First-principles data

Compound & Space group & System & Functional & Remark & Result \\
\hline
β-GaS & P63/mmc & - & r2SCAN+rVV10 & - & ⟨ħω_LO⟩ 43 meV; ε$_{static}$ (polaron model input) 8.0 \\
Al$_{3}$Ni$_{2}$La$_{5}$ & Cmcm & - & phonons alone in r2SCAN, at 300 K & - & r2SCAN electron mean free path at room temperature 1.4 nm \\
HgBeTe2 & I-42d & temperature: 300 & GGA-PBEsol & - & c-axis lattice thermal conductivity at room temperature (BTE, PBEsol) 2.02 W/m·K \\
scheelite-type MoCaO$_{4}$ & I4$_{1}$/a & - & r2SCAN with independent particles and HSE06's gap, at 589 nm & - & birefringence at 589 nm (if below the direct band gap) 0.063; refractive index at 589 nm (for photon energies below the direct gap) 2.07 \\
Pd$_{5}$HfGe & P4/mmm & - & r²SCAN & - & bulk modulus B$_{0}$ 177 GPa \\
Hf$_{5}$C$_{4}$N & Immm & - & r2SCAN, for the best-conducting or the mean polarisation & above a zero of ε1 at 1.21 eV that is too damped to count & lowest plasmon excitation energy (polarization-averaged or polarized along the best-conducting direction) 21.67 eV \\
AuPt$_{6}$Sb & Fm$\bar{3}$m & - & rev-vdW-DF2 & - & crystal density 18.94 g/cm3; energy relative to the most stable decomposition products 35 meV/atom; N(E$_{F}$) 0.87 per eV per atom \\
W$_{2}$Cu$_{3}$O$_{9}$ & Pnma & - & r2SCAN+U & - & bulk modulus B$_{0}$ 54 GPa \\
LaCN$_{2}$F & Cmcm & - & r²SCAN & - & κ$_{L}$ along a at room temperature (BTE, r2SCAN) 2.99 W/m·K; BTE-calculated b-direction phonon thermal conductivity κ$_{ph}$ at room temperature in r2SCAN 2.75 W/m·K; r2SCAN BTE lattice thermal conductivity along c at room temperature 3.25 W/m·K; r2SCAN BTE mean free path Λ$_{50}$ at 50% thermal conductivity accumulation at room temperature 12.6 nm; isotopically pure average lattice thermal conductivity at room temperature (r2SCAN, BTE) 3.00 W/m·K; 4-phonon to total scattering rate ratio for heat-carrying modes (phonon BTE, r2SCAN, 300 K) 10.4 % \\
TaAl2 & Pnma & (013) surface & r²SCAN & - & E$_{surf}$ 1.61 J/m^2 \\
Hf$_{6}$CN$_{2}$ & P$\bar{3}$1m & - & r2SCAN, from the optical spectrum & - & intraband plasma frequency 3.68 eV \\
TiGa$_{2}$O$_{5}$ & Pnma & - & r²SCAN & - & total magnetic moment per atom 0.00 μB per atom \\